DFT results

rhombohedral Cd₂Zn₅Se₇ (No. 160) by PBEsol => second-order elastic constant C13 38.54 GPa, second-order elastic constant C33 112.7 GPa, second-order elastic constant C44 19.47 GPa, polycrystalline Poisson's ratio ν (Hill average) 0.328, longitudinal wave speed cL in a polycrystal 4.066 km s⁻¹, vt (polycrystal) 2.055 km s⁻¹
rhombohedral LaFeO3 (R-3c), -3% uniaxial strain along [0001] by PBEsol => net spin moment 0.6 μ_B/atom [measured: unstrained LaFeO3 (orthorhombic perovskite, Pnma): saturation moment per atom = 0.0088 μB (single crystal, in a saturating field, weak ferromagnetic moment of canted antiferromagnet, bulk)]
BaB2PbO6 (R-3) by PBEsol => static relative permittivity 14
orthorhombic Pb₃SeTe₂ (No. 71), -1% biaxial strain in the (001) plane by r²SCAN => strain energy 1.832 meV per atom, average in-plane stress (tensile positive) -0.906 GPa
orthorhombic indium arsenate (InAsO₄) (No. 20) by r²SCAN => atomic volume 15 Å3/atom
cubic SiGe₃C₄ (No. 215) by PET-OMAD-S (machine-learned potential) => longitudinal wave speed cL in a polycrystal 8.530 km s⁻¹, vt (polycrystal) 5.313 km s⁻¹, θD from elastic constants 772.7 K
cubic CdZn₃O₄ (No. 215) by PBEsol (remark: doubtful: the gap is so narrow that the bands may be inverted) => CBM effective mass 0.06 m0
monoclinic MoFe₅ (No. 12) by PBEsol => mean distance between the Fe site and its first-shell neighbors 2.614 Å